Within DFT-r2SCAN, NaGe (space group I4$_1$/a, tetragonal) is found to have a net moment of 0.00 μB per atom.
Within DFT-r2SCAN, a (10$\bar{1}$2)-oriented CeThO$_4$ surface (space group P$\bar{3}$m1, trigonal) is found to have a surface energy of 0.97 J/m².
Within DFT-r2SCAN, a (01$\bar{1}$8)-oriented HfTi$_2$Mo$_3$C$_6$ surface (space group R3m, rhombohedral) is found to have a surface energy of 2.66 J/m².
Within DFT-r2SCAN, TlAgMgCdSe$_4$ (space group Pc, monoclinic) is found to have a shear modulus of 14 GPa and a Young's modulus of 37 GPa.
Within r²SCAN+rVV10, BaLu$_4$Sn$_4$Se (space group Pmmn, orthorhombic) is found to have a net moment of 0.00 μB per atom.
CsTaO3 (space group C2/m) was studied in r²SCAN+rVV10, where its volume equals 17.5 Å³ per atom.
Within DFT-HSE06, ZnO (space group P3m1, trigonal) is found to have a net moment of 0.00 μB per atom. When ZnO (P63mc) is measured, the saturation moment per atom is 0.0045 μB (298 K, defect-induced, 480 nm sputtered oxygen-tuned film; thicker films diamagnetic, SQUID magnetometry).
Bi$_{12}$RuO$_{20}$ (space group R3, rhombohedral) was studied in DFT-r2SCAN, where its net moment equals 0.00 μB per atom.
Ti$_{15}$Sn$_4$WO$_{40}$ (space group P$\bar{1}$, triclinic) was studied in DFT-r2SCAN, where its volume equals 10.8 Å³ per atom.
Within DFT-r2SCAN, Nb$_3$ReOs (space group R$\bar{3}$m, rhombohedral) is found to have a net moment of 0.00 μB per atom.
Within DFT-r2SCAN, NaLi$_2$Sc$_5$Co$_4$ (space group P4/mmm, tetragonal) is found to have a volume of 18.9 Å³ per atom.
Within r²SCAN+rVV10, Y$_2$CuSi (space group Amm2, orthorhombic) is found to have an energy of formation of -0.60 eV per atom.
Sr4SiTeSe (space group I212121) was studied in DFT-r2SCAN, where its energy of formation equals -1.39 eV per atom.
Within DFT-HSE06, Rb$_4$Dy$_3$BiO$_8$ (space group P6$_3$/mmc, hexagonal) is found to have an energy of formation of -2.36 eV per atom.
OsIrSiP7 (space group P21) was studied in DFT-r2SCAN, where its electronic permittivity by r2SCAN equals 14.91.
Zr$_3$Ni$_3$Sb$_4$ (space group I$\bar{4}$3d, cubic) was studied in DFT-r2SCAN, where its net moment equals 0.00 μB per atom.